Calculated properties

compound  symmetry  case  functional  remark  result
gaseous SnH3(OH)  -  name: trihydrido(hydroxo)tin  G0W0@ωB97X-D3(BJ)//ωB97X-D3(BJ)  -  negative of the energy of occupied level 1 relative to vacuum, counted from the highest, degenerate levels grouped 11.1 eV
Ta  #229  Ta-site Co impurity at the edge dislocation (b = 1/2⟨111⟩), slip vector 1/2⟨111⟩ on (110), line sense along ⟨112⟩, one defect per 8.0 Å of dislocation length  PBEsol  the same calculation in r2SCAN missed its lab check  dislocation binding energy E_b (E_b > 0 means attraction) 0.90 eV
alpha-cristobalite SiO2 (101) surface carrying 4.9 × 10¹⁴ single silanols/cm²  -  band of the C-C stretch of CH3 bonded to C (mixed with the N-C stretch of CH3 bonded to N; the higher in wavenumber of 2 such; 3 modes per cell) at the reacting site after the step O-H* + Hf(NEtMe)4 → O-Hf(NEtMe)3* + HNEtMe, lateral cell size 1.6 nm²  rev-vdW-DF2  the product may have lower forms  average length of the bonds undergoing the stretching vibration 1.527 Å
SiC  #216  interstitial Na at the core of the pure-edge Lomer dislocation with Si core atoms, Burgers vector 1/2⟨110⟩, line along ⟨110⟩, glide plane (001), core structure: 5/7 ring, one defect per 12.3 Å of line  r2SCAN  the crystal between the cell's cores is strongly sheared  distance between Na and its closest neighboring atom at the core, charge +1 2.17 Å; Löwdin atomic charge of Na at the dislocation core (defect charge state +1) 0.75 e; distance of the lowest-energy site from the dislocation core centre, charge state +1 0.2 Å; ΔV/V (Voronoi) of its most favorable site in the clean core (q = +1) 16.8 %
the gas-phase abstraction Co(tmeda)Cl2 + NH2 → Co(CH3N(CH2)CH2CH2N(CH3)CH3)Cl2 + NH3  -  tmeda: tetramethylethylenediamine  transition-state theory with Eckart tunneling on PBE0-D3(BJ)//ωB97X-D3(BJ)  not checked against measurements  common logarithm of the high-pressure limiting rate coefficient in cm³ molecule⁻¹ s⁻¹ at 100 °C -22.1; common logarithm of the high-pressure limiting rate coefficient in cm³ molecule⁻¹ s⁻¹ at 200 °C -21.0; common logarithm of the high-pressure limiting rate coefficient in cm³ molecule⁻¹ s⁻¹ at 300 °C -20.0; common logarithm of the high-pressure limiting rate coefficient in cm³ molecule⁻¹ s⁻¹ at 400 °C -19.3
β-Si3N4(0001) terminated with 6.0 OH and 6.0 NH per nm², at an adsorbed HCl coverage of 4.0 per nm²  -  lateral cell area of 1.50 nm²  r²SCAN+rVV10  a rebuilt layer, which a real surface needn't reach; the starting surface has a lower form  N_broken (back bonds, per cell) 4
BHCl2* → BCl2* + H* on Rh(100)  -  -  r²SCAN+rVV10//rev-vdW-DF2  the same calculation in rev-vdW-DF2 missed its lab check; the saddle is mainly another motion than the bond's breaking; further bonds break past the saddle  reaction barrier measured from the adsorbed reactant 0.00 eV; E_a,app (from the gas-phase reactant) -2.33 eV
an O vacancy with added S near the interface of amorphous SiO2 on amorphous InGaZnO4  -  0.3 Å into the amorphous SiO2 from interface 1  HISS  one site in one model; the passivant doesn't stay bonded at the defect; includes a wider rearrangement of the stack; an unsure charge correction; its depth differs with its charge; the same calculation in HSE06 missed its lab check  thermodynamic transition level ε(+6/+5) relative to the valence band maximum of amorphous InGaZnO4 0.17 eV; thermodynamic transition level ε(+5/+4) relative to the valence band maximum of amorphous InGaZnO4 0.76 eV
Nb2N  #162  Ir in solid solution, chemical-potential range limited by precipitation of the pure elements or by vacancies forming spontaneously, without other compounds as competing phases  RPBE on r²SCAN geometries  the same calculation in r2SCAN missed its lab check  equilibrium activation energy for diffusion by the Nb vacancy mechanism, relative to its most stable site (Nb-rich limit) 4.92 eV; activation energy for Nb-vacancy-mediated diffusion at equilibrium under N-rich conditions, referenced to the most stable site 3.71 eV
SrF2(111)  -  reaction Sr(NMe2)* + F* + Ga(NMe2)3(g) → Sr(NMe2)2* + GaF(NMe2)2(g) at a top Sr atom (originally bonded to 7 F), 1.29 nm² cell  r²SCAN+rVV10  not checked against measurements  reaction energy ΔE for taking up the ligand 1.46 eV
anatase TiO2 (I41/amd) with Ge on 1.56% of the Ti sites (4.6×10²⁰ cm⁻³)  -  periodic array of neutral dopants, at the undoped r2SCAN lattice, no spin-orbit coupling  TASK on r²SCAN geometries  the same calculation in HSE06 missed its lab check  calculated bandgap shift upon doping, measured between the host-like band edges 0.020 eV
amorphous In-Ga oxide (In:Ga = 1:5)  -  Ga atom (bonded to 4 O; to 5 O without the defect; 2.28 Å from the defect) at an O vacancy holding one H (charge +1; as H on metal; the missing O was bonded to 1 In and 2 Ga; nearest metals Ga at 1.7 Å, In at 2.1 Å, Ga at 2.3 Å, Ga at 3.2 Å and Ga at 3.4 Å)  LAK on r²SCAN geometries  such values missed their lab check; a learned potential made the glass  ⁷¹Ga quadrupolar coupling constant C_Q 22.5 MHz
an intermediate of the gas-phase ligand exchange Hf(CH3O)4 + SiH3N(CH3)2 → Hf(N(CH3)2)(CH3O)3 + SiH3OCH3  -  singlet, with both the old and the new bonds  PBE0-D3(BJ)//ωB97X-D3(BJ)  not checked against measurements  relative enthalpy ΔH at 298 K (isolated reactants taken as zero) -49.5 kJ mol⁻¹
MoCl5* → MoCl4* + Cl* on Mo(110) already carrying 14.3 × 10¹⁴ Al adatoms/cm²  -  simulation cell of 1.12 nm² in the surface plane  rev-vdW-DF2  -  molybdenum-chlorine distance in the activated complex (bond being broken) 3.42 Å; absolute value of the transition-state imaginary frequency, frozen slab 22 1/cm; net Bader charge of the adsorbate at the transition state -3.36 e; ZPE correction to the forward barrier -0.01 eV
lone magnesium adatom on monolayer MoTe2  -  -  PBEsol  the same calculation in r2SCAN+rVV10 missed its lab check on metal adatoms  energy of adsorption from the free atom (negative for stable adsorption) -0.389 eV
uncovered Co(0001) surface  -  reaction OMe* + H* → MeOH (ligand's removal by adsorbed hydrogen; following MeOH → OMe* + H*), 0.84 nm² slab cell  transition-state theory on rev-vdW-DF2//r²SCAN+rVV10  not checked against measurements; this method's largest rise lies between other states  log10 k (s⁻¹) for barrier crossing from the initial state of the path, 100 °C -5.2; log10 k (s⁻¹) for barrier crossing from the initial state of the path, 200 °C -1.1; log10 k (s⁻¹) for barrier crossing from the initial state of the path, 300 °C 1.6; log10 k (s⁻¹) for barrier crossing from the initial state of the path, 400 °C 3.4
Si(110), with one H on each top Si atom  -  N atom (in N2, which has no bond to the surface; bonded to N; one of 2 alike) of reacted N2O (split into N2 (with no bond to the surface) and O (on Si)), coverage 0.80 per nm²  PBEsol ΔSCF on r²SCAN+rVV10 geometries  other products may be lower; less sure, as electrons probably drifted into a level that the hole pulls down; a charge-transfer final state, so the main line may lie higher  N 1s BE (vs. E_vac of the adsorbate-free surface, one-point calibration to experiment) 405.92 eV
hydroxylated (0001) slab of wurtzite ZnO (bridging OH: 5.6 nm⁻²)  -  C atom (bonded to 3 H and N; C-N 1.45 Å; one of 4 alike) of intact adsorbed Hf(NMe2)4, adsorbed at an areal density of 0.92/nm²  PBEsol ΔSCF on r²SCAN+rVV10 geometries  not checked against measurements; the slab has an unscreened polarization field; a bond of the surface opens  C 1s CLS referenced to C bonded to 3 H and N in free Hf(NMe2)4, average of 8 like atoms -2.55 eV
V_Si near the interface of HfO2/SiO2 on Si0.75Ge0.25(001) strained to Si  -  4.5 Å into the Si0.75Ge0.25 from interface 4, the lower (001) face of Si0.75Ge0.25 against SiO2, site bonded to 1 Ge + 3 Si  HSE06  one site in one model; includes a wider rearrangement of the stack; not converged with the cell's size; this method missed its lab check  vertical charge transition level above the Si0.75Ge0.25 VBM (charge -1 → -2) 0.80 eV; E_relax after vertical transition (-1 → -2) 0.07 eV; vertical charge transition level above the Si0.75Ge0.25 VBM (charge -2 → -1) 0.57 eV; E_relax after vertical transition (-2 → -1) 0.16 eV; configuration-coordinate difference ΔQ between the -1 and -2 charge states 2.3 amu^½ Å
MoC  #187  vacancy-mediated migration of Os, substituting for C, as a complex with a vacant C site  r2SCAN  -  Bader charge on Os in the most stable configuration -0.44 e; local magnetic moment on Os in the most stable configuration 0 μB; ΔV_rel (ground state) 12.0 Å^3; closest Os-C contact in the lowest-energy structure 2.35 Å; closest Os-Mo contact in the lowest-energy structure 2.38 Å
HfZrO4  #7  O-site F adjacent to O-site C (F_O–C_O), polar orthorhombic phase, Hf and Zr in alternate (001) planes, charge 0, spin 1/2, on the O site with 1 Hf and 2 Zr at a mean 2.11 Å and the O site with 2 Hf and 2 Zr at a mean 2.19 Å, about C1 symmetry, nucleus: O with 2 Hf at 2.07 to 2.12 Å and 1 Zr at 2.14 Å, 4.3 Å from the atom with the most spin  HSE06  this charge is never the stable one  ¹⁷O isotropic hyperfine coupling constant -10.9 MHz; axial component of the ¹⁷O hyperfine tensor, (A∥ − A_iso)/2 -3.03 MHz; ¹⁷O quadrupole coupling constant 1.78 MHz; η 0.47; ∫(ρ↑ − ρ↓) dV over the atom's Voronoi cell 0.017 electrons; l = 0 projected spin population in the atom's PAW sphere 0.001 electrons
wurtzite AlN  -  vacancy on the N sublattice adjacent to Al-site Si (V_N–Si_Al), charge -1, spin 1/2, about Cs symmetry, nucleus: Al with 4 N at 1.86 to 1.90 Å, 5.24 Å from the atom with the most spin, mean of 2 alike  PBEsol on HSE06 geometries  the isotropic part lacks core polarization  isotropic hyperfine parameter a for ²⁷Al 32.3 MHz; b(²⁷Al) = (A_∥ − A_iso)/2 1.74 MHz
bare rutile GeO2(110)  -  ordered monolayer of the thiol C6H6S (R-SH → RS* + H*, R = phenyl, H* on a surface anion), 2.8 molecules per nm², 1 per cell  rev-vdW-DF2  this kind of calculation missed its lab check; sensitive to the slab's thickness  adlayer thickness from the outermost atom of the uncoated surface to that of the adsorbates, disregarding hydrogen 3.8 Å
N-vacancy–2H complex near the interface of a Si3N4 overlayer on Si(001)  -  distance from interface 1 into the amorphous Si3N4: 0.3 Å  HISS  one site in one model; shallow levels aren't counted  stable charge state at the Si VBM 1 e; stable charge state at the Si CBM -1 e